Computed values

compound & space group & theory & bulk modulus [GPa] \\
\hline
C$_{6}$H$_{10}$CdCl$_{4}$N$_{2}$ & P2$_{1}$/c, no. 14 & r2SCAN+rVV10 & 25 \\